crystal; space group; system; method; remark; result; observed
ReSSe; R3m; -; WC; -; "density of states within about 0.2 eV of the Fermi energy 0.686 states/eV per atom; Fermi-surface average of vF 3.570 10⁵ m/s"; -
ordered Ge₀.₂₅Si₀.₇₅O₂; No. 47; strained +2.25% in shear between [001] and [100]; PBEsol; -; "average nearest-neighbor distance 1.780 Å; shortest O–neighbor distance in the first coordination shell 1.757 Å; d_max from O to its first coordination shell 1.892 Å"; -
RuTiSr₂O₆; No. 87; lattice fixed to that of Sr₂HfRuO₆; PBE; -; "average nearest-neighbor distance 2.161 Å; ⟨dNN⟩ (Ti site, 6-fold coordination) 2.012 Å"; -
MoHfSe₂Te₂; -; ultrathin sheet; WC; doubtful: differences from other cells or methods may come from unequal k-meshes, smearings or other settings; max. atomic spin moment ms 0.008 μB; -
NiFeBP; No. 6; at 6 GPa; PBEsol; -; "a 4.071 Å; lattice constant b 3.204 Å; cell length c 5.661 Å; theoretical density 7.038 g/cm^3; average nearest-neighbor distance 2.039 Å"; -
C₃Si₃N₈; No. 146; -; PBEsol; doubtful: it includes the strain energy of another functional's geometry; formation energy per atom -0.4 eV atom⁻¹; -
zinc-blende InSb; F-43m; -; PET-OMat-S (machine-learned potential); -; formation energy per atom -0.1 eV atom⁻¹; formation enthalpy = -30.5 kJ/mol, or -0.158 eV/atom (zincblende, 300 K)
ZnHgCd₂S₄; No. 156; -; Stillinger-Weber (force field); -; bulk modulus 73 GPa; -
ZnMg₂O₃; No. 164; (0001) in-plane biaxial strain of +1.5%; HSE06@PBE; -; calculated bandgap energy 4.8 eV; -
Al₂Ga₄P₃As₃; No. 156; uniaxial strain ε = +1% along [112̄0]; HSE06@PBE; -; calculated bandgap energy 1.5 eV; -
Br₂Cl₃F₃; No. 8; -; r²SCAN+D4; doubtful; harmonic average of the effective mass of holes over crystal directions 3.602 m_e; -
SnSrRb₂IBr₅; No. 47; -; PET-OMat-S+D3(BJ) (machine-learned potential); -; formation energy per atom -1.7 eV atom⁻¹; -